HSE06 run on Ca3Mg2Ag (C2/m, No. 12), neutral magnesium on the calcium site (MgCa) (next to 3 Ag, 6 Ca and 5 Mg), 36 atoms/cell finished: DOS within ~0.4 eV of E_F = 0.620 states/eV per atom
HSE06+D3(BJ) run on SrH4O2Cl2 (C2/c, No. 15), selenium incorporated on the chlorine sublattice (SeCl), 1 in every 8 substituted finished: calculated maximum bandgap in the neighbourhood of the Fermi energy = 3.380 eV, calculated E_LUMO − E_HOMO = 1.831 eV, net magnetic moment of the simulation cell (spin only) = 1 μB, largest on-site spin moment = 0.507 μB
PBEsol run on Zr5Ni2(100) surface (C2/c, No. 15), film 7.6 angstroms in thickness finished: DOS within ~0.2 eV of E_F = 1.077 states/eV per atom
HSE06 run on TaNb2W2Mo, slab model of the (100) surface, slab thickness of about 10 Å, indexed in the ordered cell, Mo atoms nearest the surface replaced with Co (remark: doubtful) finished: electron work function = 3.59 eV
HSEsol run on Rh5Cu (P4/mmm), (101) surface, 10.4 Å film finished: DOS within ~0.2 eV of E_F = 0.882 states/eV per atom
SOGGA run on Pu2Pd2In (P4/mbm) (remark: not the ground state; doubtful: it includes the strain energy of another functional's geometry) finished: formation energy per atom = -0.48 eV/atom
LDA run on YMnPdSi2, slab model of the (100) surface, ~8 Å thick, outermost Mn replaced by Cu finished: magnetization M = 0.27 μB/atom
EAM (force field) run on Co7Pd3 (P-6m2, No. 187) finished: K_0 = 175 GPa
HSE06 run on CaMg2Cu2(001) surface (C2/m, No. 12), film 10.0 angstroms in thickness (remark: doubtful: it includes the strain energy of another functional's geometry) finished: specific surface energy = 0.85 J m-2
LDA run on Ir2CoAl(11-20) surface (P3m1, No. 156), film 8.1 angstroms in thickness finished: DOS within ~0.2 eV of E_F = 1.208 states/eV per atom, spin polarization ratio near the Fermi energy = -16.41 %, largest on-site spin moment = 1.171 μB
r2SCAN+D3(BJ) run on Ti2PdS6 (P-1, No. 2) finished: volume per atom = 19.1 Å3/atom
rVV10 run on ZrMo2O8 (P-3m1, No. 164), zinc incorporated on the molybdenum sublattice (ZnMo), x_Zn = 16.7% finished: calculated maximum bandgap in the neighbourhood of the Fermi energy = 2.382 eV, calculated E_LUMO − E_HOMO = 0.056 eV
PBEsol+DMFT run on Mn23C6 (Fm-3m) finished: largest paramagnetic-state d-shell local moment at long times = 1.227 μB, maximum equal-time d-shell moment = 2.361 μB
PET-MAD-S 1.6 (machine-learned potential) run on HfWTi2O8 (P-4m2, No. 115), niobium incorporated on the tungsten sublattice (NbW), 1 in every 4 substituted finished: substitution energy = -2.44 eV
r2SCAN run on LaAuAsH (P3m1, No. 156), sulfur incorporated on the arsenic sublattice (SAs), 1 in every 8 substituted finished: cell parameter a = 4.386 Å, lattice parameter c = 4.555 Å, mean dopant–neighbour distance over the 3 closest atoms = 2.933 Å, relative change in volume per atom = 0.676 %
PET-OMat-S (machine-learned potential) run on BaNi2Ga2 (I4/mmm, No. 139), neutral nickel monovacancy (VNi), 25-atom supercell, referenced to the pure elements finished: defect formation enthalpy ΔH_f = 0.18 eV